compound & space group & system & method & result \\
\hline
cubic VPt₇ & Fm3̄m & at a pressure of 4 GPa & optPBE-vdW & density of electronic states g(E) within roughly 0.2 eV on either side of the Fermi level 1.488 states/eV per atom; spin polarization around the Fermi energy 27.99 %; max. atomic spin moment ms 1.481 μB \\
tetragonal CaMgCoGa₂ & P4/mmm & - & LDA & density of electronic states g(E) within roughly 0.2 eV on either side of the Fermi level 0.757 states/eV per atom \\
trigonal Co₃CuIn₄ & P3m1 & - & HSE & density of electronic states g(E) within roughly 0.2 eV on either side of the Fermi level 0.411 states/eV per atom; spin polarization around the Fermi energy -24.43 %; max. atomic spin moment ms 2.233 μB \\
monoclinic HfNi₃Si₄ & Pm & -3% equibiaxial strain in (010) & r2SCAN-L & density of electronic states g(E) within roughly 0.2 eV on either side of the Fermi level 0.443 states/eV per atom; E(ε) − E(0) 21.03 meV/atom; half-trace of the in-plane stress tensor (compression negative) -7.916 GPa \\
tetragonal Hf₄TaN₄ & I4/m & - & r2SCAN+SOC & density of electronic states g(E) within roughly 0.2 eV on either side of the Fermi level 0.264 states/eV per atom \\
monoclinic MoWSb₃ & Cm & - & SCAN & density of electronic states g(E) within roughly 0.2 eV on either side of the Fermi level 0.392 states/eV per atom \\
tetragonal V₂MoAl & P4₂/mmc & - & LDA & density of electronic states g(E) within roughly 0.2 eV on either side of the Fermi level 1.486 states/eV per atom \\
trigonal PbAs & P3̄m1 & - & optPBE-vdW & density of electronic states g(E) within roughly 0.2 eV on either side of the Fermi level 0.375 states/eV per atom; average band velocity magnitude at EF 6.068 10⁵ m/s; E − E(C2/m) 131.5 meV/atom \\